Calculated properties

## TS1 (Sn(OH)3-OSn(OH)3 + HF, Sn–O cleavage, SnO2 cluster model, aq.), 1 further explicit water, etchant at 1 mol/L, a path on which the metal first binds the new group; at this point: Sn-F forms and H transfer
B3LYP-D4/C-PCM results
r(Sn–O_leaving): 2.043 Å
imag. freq. (abs. value): 35 cm⁻¹
length of the partially formed Sn-F bond: 2.989 Å
∠(incoming group···central atom–leaving group): 77 degrees

## first transition state in the aqueous cleavage of the Sn-O bond of Sn(OH)3-OSn(OH)2CH3 (a cluster model of a tin-oxo resist) by F⁻, 3 further explicit waters, etchant at 1 mol/L, a path on which the metal first binds the new group; at this point: Sn-F forms and H transfer
B3LYP-D4/C-PCM results
r(Sn–O_leaving): 2.126 Å
imag. freq. (abs. value): 57 cm⁻¹
length of the partially formed Sn-F bond: 3.151 Å
∠(incoming group···central atom–leaving group): 74 degrees

## second transition state in the aqueous cleavage of the Sn-O bond of Sn(CH3)(OH)2-OSn(OH)2CH3 (a cluster model of a tin-oxo resist) by H3PO4, 3 further explicit waters, etchant at 1 mol/L, a path on which the metal first binds the new group; at this point: 3 H transfers
B3LYP-D4/C-PCM results
r(Sn–O_leaving): 1.989 Å
imag. freq. (abs. value): 645 cm⁻¹

## TS2 of the aqueous Sn(OH)3-OSn(OH)3 + F⁻ reaction (Sn–O cleavage, cluster model of SnO2), 6 further explicit waters, etchant at 1 mol/L, a path on which the metal first binds the new group; at this point: H transfer
B3LYP-D4/C-PCM results
r(Sn–O_leaving): 2.300 Å
imag. freq. (abs. value): 679 cm⁻¹

## transition state 2 of the aqueous-phase Sn(OH)3-OSn(OH)3 + HCl reaction (Sn–O scission, cluster model of SnO2), 3 further explicit waters, etchant at 1 mol/L, its parts already together, a path on which the metal first binds the new group; at this point: Sn-O breaks
B3LYP-D4/C-PCM results
r(Sn–O_leaving): 3.124 Å
imag. freq. (abs. value): 58 cm⁻¹

## first transition state in the aqueous cleavage of the Sn-O bond of Sn(OH)3-OSn(OH)3 (a cluster model of SnO2) by two HF, 3 further explicit waters, etchant at 1 mol/L, its parts already together, a path on which the metal first binds the new group; at this point: Sn-F forms and H transfer
B3LYP-D4/C-PCM results
r(Sn–O_leaving): 2.166 Å
imag. freq. (abs. value): 65 cm⁻¹
length of the partially formed Sn-F bond: 3.140 Å
∠(incoming group···central atom–leaving group): 77 degrees

## gaseous SnOCl2, name: dichlorooxotin
ωB97X-D3(BJ) results
interatomic distance d(Sn-O): 1.807 Å
distance from the tin centre to a ligand chlorine atom: 2.281 Å
∠Cl–Sn–Cl: 103 degrees
chlorine–tin–oxygen angle: 128 degrees

## first intermediate in the aqueous cleavage of the Sn-O bond of Sn(OH)3-OSi(OH)3 (a cluster model of a silicate of Sn) by H3PO4, 3 further explicit waters, etchant at 1 mol/L, a path on which the metal first binds the new group; at this point: with the bond whole and a new group other than water on the metal
B3LYP-D4/C-PCM results
r(Sn–O_leaving): 2.016 Å

## third transition state in the aqueous cleavage of the Sn-O bond of Sn(OH)3-OIn(OH)2(H2O) (a cluster model of an oxide of In, Ga, Zn or Sn, such as IGZO or ITO) by H3PO4, 3 further explicit waters, etchant at 1 mol/L, a path on which the metal first binds the new group; at this point: Sn-O breaks
B3LYP-D4/C-PCM results
r(Sn–O_leaving): 3.168 Å
imag. freq. (abs. value): 93 cm⁻¹

## second transition state in the aqueous cleavage of the Sn-O bond of Sn(OH)3-OSi(OH)3 (a cluster model of a silicate of Sn) by F⁻, 3 further explicit waters, etchant at 1 mol/L, a path on which the metal first binds the new group; at this point: 2 H transfers
B3LYP-D4/C-PCM results
r(Sn–O_leaving): 2.216 Å
imag. freq. (abs. value): 676 cm⁻¹

## the intermediate in the aqueous cleavage of the Sn-O bond of Sn(CH3)(OH)2-OSn(OH)2CH3 (a cluster model of a tin-oxo resist) by H2SO4, 3 further explicit waters, etchant at 1 mol/L, its parts already together, a path on which the metal first binds the new group; at this point: with the bond whole and a new group other than water on the metal
B3LYP-D4/C-PCM results
r(Sn–O_leaving): 2.170 Å

## gaseous Sn(OH), name: hydroxotin
ωB97X-D3(BJ) results
interatomic distance d(Sn-O): 1.981 Å

## third transition state in the aqueous cleavage of the Sn-O bond of Sn(OH)3-OSn(OH)3 (a cluster model of SnO2) by F⁻, 4 further explicit waters, etchant at 1 mol/L, a path on which the metal first binds the new group; at this point: Sn-O breaks
B3LYP-D4/C-PCM results
r(Sn–O_leaving): 3.442 Å
imag. freq. (abs. value): 35 cm⁻¹

## transition state in the aqueous cleavage of the Sn-O bond of Sn(OH)3-OGa(OH)2(H2O) (a cluster model of an oxide of In, Ga, Zn or Sn, such as IGZO or ITO) by water, 3 further explicit waters, in pure water, hydrolysis; at this point: Sn-O breaks
B3LYP-D4/C-PCM results
r(Sn–O_leaving): 3.054 Å
imag. freq. (abs. value): 96 cm⁻¹

## second transition state in the aqueous cleavage of the Sn-O bond of Sn(CH3)(OH)2-OSn(OH)2CH3 (a cluster model of a tin-oxo resist) by H2PO4⁻, 3 further explicit waters, etchant at 1 mol/L, a path on which the metal first binds the new group; at this point: H transfer
B3LYP-D4/C-PCM results
r(Sn–O_leaving): 2.061 Å
imag. freq. (abs. value): 617 cm⁻¹